Calculated properties

When LaTa2Ir2 in I4/mmm is calculated with PBEsol, the heat of formation is -0.54 eV atom⁻¹.

When a two-dimensional (2D) nanosheet of Ca2PbBr6 in C2/m (1-layer) is calculated with rVV10, the heat of formation is -1.88 eV atom⁻¹.

When Hf2Ti2Se7Te in Pm is calculated with HSE06+D3(BJ) (remark: doubtful: it includes the strain energy of another functional's geometry), the heat of formation is -1.31 eV atom⁻¹.

When Sc2Ti2CBi2 in I4/mmm is calculated with mBEEF (remark: doubtful: it includes the strain energy of another functional's geometry), the heat of formation is -0.69 eV atom⁻¹.

We ran MACE-MPA-0 (machine-learned potential) on Zr3N2 in R-3c and found that its heat of formation is -1.46 eV atom⁻¹.

When Sc2Se2Te in Immm is calculated with HSE06, the heat of formation is -1.77 eV atom⁻¹.

We ran r2SCAN on Mn8CN in Fm-3m and found that its heat of formation is -0.07 eV atom⁻¹.

We ran HSE06 on ordered W0.5Mo0.5AlN2 in P3m1 (remark: doubtful: it includes the strain energy of another functional's geometry) and found that its heat of formation is -0.69 eV atom⁻¹.

We ran PET-OMat-S (machine-learned potential) on ordered Ta0.5Nb0.5N in P-62m and found that its heat of formation is -1.18 eV atom⁻¹.

When NbV2Cr21 in C2/m is calculated with optPBE-vdW (remark: doubtful: it includes the strain energy of another functional's geometry), the heat of formation is 0.01 eV atom⁻¹.

We ran HSE06 on Mg2GeSe4 in Fd-3m and found that its heat of formation is -0.84 eV atom⁻¹.

We ran SevenNet-l3i5 (machine-learned potential) on ordered In0.5Ga0.25Al0.25As in Amm2 and found that its heat of formation is -0.32 eV atom⁻¹.